DFT results

Q: What does LAK on r2SCAN geometries give for a 3C-SiC crystal (F-43m) with 3.0×10²¹ oxygen atoms per cubic centimeter incorporated on 6.25% of its silicon sites (periodic doping, neutral dopants in a C_2v configuration, cell held at the pristine r2SCAN size and shape, no spin-orbit interaction) (remark: not checked against measurements; other states lie between the host-like edges)?
A: The calculated energy gap between the highest occupied and lowest unoccupied bands of the doped cell on the k-point mesh is 0.928 eV.

Q: What does HSE06 on r2SCAN geometries give for sulfur-doped SiGe (F-43m) with a dopant concentration of 7.3×10²⁰ atoms/cm³ (3.12% of the silicon replaced) (ordered alloy, periodic neutral dopants on -43m-symmetry sites, pristine r2SCAN cell, no SOC) (remark: not checked against measurements; another form is close in energy, and other methods may prefer it; its carriers are neither clearly free nor bound)?
A: The calculated energy gap between the highest occupied and lowest unoccupied bands of the doped cell on the k-point mesh is 0.173 eV.

Q: What does HSE06 on r2SCAN geometries give for diamond (Fd-3m) with Si on 1.56% of the C sites (2.8×10²¹ cm⁻³) (periodic array of neutral dopants, at the undoped r2SCAN lattice, no spin-orbit coupling) (remark: not checked against measurements; other states lie between the host-like edges)?
A: The calculated energy gap between the highest occupied and lowest unoccupied bands of the doped cell on the k-point mesh is 5.028 eV.

Q: What does HSE06 on r2SCAN geometries give for InGaZnO4:Te (R3m, 11.1% substitution on the Ga site, [Te] = 1.4×10²¹ cm⁻³) (crystalline, Ga and Zn in distinct layers, ordered neutral dopants, lattice constants fixed at pristine r2SCAN values, dopant site symmetry m, SOC neglected) (remark: not checked against measurements; another form is close in energy, and other methods may prefer it)?
A: The calculated energy gap between the highest occupied and lowest unoccupied bands of the doped cell on the k-point mesh is 1.343 eV.

Task: estimate the HSE06 on r2SCAN+rVV10 geometries result for 2H-MoS2:Te (P63/mmc, 6.25% S-site substitution, [Te] = 2.3×10²¹ cm⁻³) (neutral dopants periodically arranged in the layered bulk, cell fixed to the undoped r2SCAN+rVV10 one, spin-orbit interaction omitted) (remark: not checked against measurements; other states lie between the host-like edges).
Answer: calculated energy gap between the highest occupied and lowest unoccupied bands of the doped cell on the k-point mesh 1.293 eV